{"compound": "clean Mo(110)", "system": "MoCl5 adsorbed on a full inhibitor layer of isopropanol (bound by iPrOH → C3H7O* + ½ H2; 3.9 per nm²), lateral cell area: 1.54 nm²", "method": "r²SCAN+rVV10", "remark": "the inhibitors move aside, over an unknown barrier", "shortest distance from the molecule's Cl to the surface's Mo [Å]": 2.47, "shortest distance from the molecule's Mo to the surface's Mo [Å]": 2.57, "height of the precursor's Mo above the undisturbed layer's top heavy atom [Å]": -1.6, "net Bader charge of the adsorbed molecule [e]": -2.33}